Simulation summary

Crystal, Symmetry, System, Method, Remark, Magnetic moment [μB/atom], lab value
BiFe, Cmcm, -, rSCAN, not the ground state, 0.00, -
MnGa2O4, Fd-3m, -3% uniaxial strain along [110], DFT-PBEsol, -, 0.00, -
WMoS₄, P2₁/c, at 5 GPa, DFT-PBEsol, -, 0.00, -
PtCoFe, P3m1, on the lattice of FeCoNi, DFT-r2SCAN, -, 1.55, -
Co₄NbTi, F4̄3m, -, DFT-r2SCAN, doubtful, 0.89, -
Mn₂₁Ge₂C₆, Fm3̄m, -, DFT-PBE, -, 0.69, -
vanadium(III) fluoride, R3̄c, -, DFT (LDA), -, 0.50, -
Ni₆PtPd, P4/mmm, -, DFT-PBE, -, 0.60, -
RhCo3Pt, R3m, -, DFT (LDA), -, 1.09, -
PrBiTe2Cl2, P4mm, -0.5% uniaxial strain along [110], PBE+D3, -, 0.33, -
Mn₃PdO₇, P2₁/m, -, PBE+U, -, 0.75, -
Co₅Y, P6/mmm, -, LDA (VWN), -, 1.10, saturation moment per atom 1.38 μB (average per Co atom)
FePd2Ni3, P4mm, on the lattice of FeCo2Ni3, vdW-DF, -, 0.81, -
Mn₂HfSr₃O₉, P4mm, -1.5% biaxial strain in the (001) plane, DFT-HSE06, -, 0.00, -
CrRuCa₂O₆, P4/mmm, -, PBE+U, -, 0.00, -
α-HFeO₂, -, spins ferromagnetic, r²SCAN+rVV10, -, 1.25, -